First-principles data

## LaAu3 in P63/mmc
DFT-LDA results
density of states within about 0.4 eV of the Fermi level: 0.403 states/eV per atom